First-principles data

Compound, Space group, System, Functional, Remark, Result
CdZn6O7, C2, "N substituting for O (site 1 of 4), 14.3% N", HISS, -, computed maximum bandgap in the neighbourhood of the Fermi energy 2.190 eV; computed energy separation between the highest filled and lowest empty states 2.190 eV; total spin moment m_s of the cell 1 μB; max. atomic spin moment m_s 0.654 μB
hexagonal ScPt2Sn, P63/mmc, "neutral platinum interstitial, vs. pure elements, 32 atoms/cell", MACE-MPA-0 (machine-learned potential), -, ΔE_f -0.33 eV
Ti5WRu6, Immm, -, r²SCAN-L, doubtful: it includes the strain energy of another functional's geometry, ΔH_f -0.60 eV atom⁻¹
rhombohedral TaIr3, R-3m, "niobium on the tantalum site (site 1 of 2), sublattice concentration 1/12", r²SCAN+SOC, -, substitutional energy 0.28 eV
orthorhombic Ti5Pt, Cmmm, -, PET-OMat-S (machine-learned potential), -, ΔH_f -0.35 eV atom⁻¹
beta-Nb2C, P-31m, "Hf substituting for Nb, 1 in 18", DFT (r2SCAN), -, electronic density of states near the Fermi level (within about 0.4 eV) 0.482 states/eV per atom
orthorhombic Co3B2O6, Pnnm, "iron on the cobalt site (site 1 of 2), sublattice concentration 1/12", DFT (r2SCAN), not the ground state, total spin moment m_s of the cell 37 μB; max. atomic spin moment m_s 3.563 μB
orthorhombic zirconium pyrophosphate (ZrP2O7), Pnnm, "arsenic on the phosphorus site, sublattice concentration 1/8", hybrid DFT (HSE06), -, computed maximum bandgap in the neighbourhood of the Fermi energy 6.161 eV; computed energy separation between the highest filled and lowest empty states 6.161 eV
orthorhombic MgCdSSe(110), Pmn21, thickness t = 10.8 Å, hybrid DFT (HSE06), -, computed bandgap 2.95 eV
tetragonal IrPtNi3Al5(110), P4mm, thickness t = 6.2 Å, SevenNet-0 (machine-learned potential), -, surface formation energy 1.35 J m-2
orthorhombic Ti8MoSi3C3, Cmcm, far configuration, DFT (LDA), -, electronic density of states near the Fermi level (within about 0.4 eV) 0.576 states/eV per atom
orthorhombic IrIn3(110), Pnma, thickness t = 5.5 Å, vdW-DF-C09, doubtful: it includes the strain energy of another functional's geometry, surface formation energy 1.18 J m-2
double perovskite La2CoPtO6(010), -, thickness t = 5.8 Å, optB88-vdW, -, computed bandgap 0.00 eV
tetragonal IrPt4Pd3(100), I4/mmm, thickness t = 9.7 Å, BEEF-vdW, doubtful: it includes the strain energy of another functional's geometry, surface formation energy 1.82 J m-2
tetragonal AgCuAl2S4(100), I-42m, thickness t = 8.0 Å, DFT-PBEsol, -, CBM depth below vacuum 5.07 eV
orthorhombic Ta2NbW5, Pmm2, "neutral tungsten-on-niobium antisite defect, vs. pure elements, 32 atoms/cell", hybrid DFT (HSE06), doubtful: it includes the strain energy of another functional's geometry, ΔE_f 0.13 eV